Simulation summary

## FeInO3 [R32]
DFT-HSE06 results
remark: not the ground state
largest single-site spin moment (m_max): 4.054 μB